Calculated properties

Q: What does r2SCAN meta-GGA give for trigonal AgZn7Al4 (P-3m1)?
A: The compression modulus is 90 GPa.

Task: estimate the r2SCAN meta-GGA result for orthorhombic MgAg4 (Immm).
Answer: R at λ = 450 nm 78 %, R at λ = 550 nm 85 %, R at λ = 633 nm 91 % and R at λ = 650 nm 92 %

Q: What does r²SCAN+rVV10 give for 1T-MnSe2?
A: The principal component of the electric field gradient at the manganese site is 0.35 ×10²¹ V/m², the (Vxx − Vyy)/Vzz at the Mn site is 0.00, the magnitude of the Mn quadrupole coupling constant is 2.76 MHz, the highest-frequency Mn NQR line is 0.827 MHz, the principal component of the electric field gradient at the selenium site is 1.24 ×10²¹ V/m² and the (Vxx − Vyy)/Vzz at the Se site is 0.00.

Task: estimate the r2SCAN meta-GGA result for hexagonal CaMg2(SO4)3 (P63/m).
Answer: density of states effective mass for electrons 0.69 m_e, conduction-band effective DOS at 300 K 1.4e+19 cm^-3, energy distance from the lowest conduction band to the next 1.04 eV, hole eff. mass 18 m_e, density of states effective mass of holes 19 m_e and VB effective density of states at 300 K 2e+21 cm^-3

Q: What does r²SCAN+U give for monoclinic MgV2O4 (Cm)?
A: The elastic stiffness C11 is 269 GPa, the elastic stiffness C12 is 134 GPa, the elastic stiffness C13 is 126 GPa, the elastic stiffness C22 is 291 GPa, the elastic stiffness C23 is 115 GPa and the elastic stiffness C33 is 316 GPa.

Task: estimate the r²SCAN+rVV10 result for orthorhombic LiPbBrCl2 (Cmcm).
Answer: Li–Cl nearest-neighbor distance 2.46 Å, Li–Br nearest-neighbor distance 2.84 Å and Pb–Cl nearest-neighbor distance 2.91 Å

Q: What does r2SCAN meta-GGA give for NiZnGe (F-43m)?
A: The density of states at the Fermi level is 0.42 per eV per atom.

Q: What does r2SCAN meta-GGA give for rhombohedral Hf3Cr2Mn7 (R-3m)?
A: The magnitude of ms(Cr) with SOC is 2.57 μ_B.

Q: What does r2SCAN meta-GGA give for orthorhombic SrLuCuSeS2 (Cmcm)?
A: The mean Bader basin volume V_Bader of Sr is 19.0 Å^3, the mean Bader basin volume V_Bader of Lu is 13.8 Å^3, the mean Bader basin volume V_Bader of Cu is 13.3 Å^3, the mean Bader basin volume V_Bader of Se is 29.5 Å^3 and the mean Bader basin volume V_Bader of S is 29.3 Å^3.

Q: What does r2SCAN meta-GGA give for orthorhombic Y3RhB7 (Cmcm)?
A: The worst-axis resistivity scaling figure of merit ρ0 × λ is 47.7 ×10⁻¹⁶ Ω m².

Q: What does r²SCAN+rVV10 give for the 121Sb Mössbauer spectrum of Fr2NaAlSb2 (Ibam)?
A: The isomer shift at Sb nuclei (InSb standard) is 0.87 mm/s, the Sb quadrupole coupling constant is 5.96 mm/s, the principal component of the electric field gradient at the antimony site is -13.6 ×10²¹ V/m² and the (Vxx − Vyy)/Vzz at the Sb site is 0.35.

Task: estimate the r²SCAN+rVV10 result for tetragonal CaHfBi (P4/nmm).
Answer: Hf–Hf nearest-neighbor distance 3.10 Å, Hf–Bi nearest-neighbor distance 3.12 Å and Ca–Bi nearest-neighbor distance 3.16 Å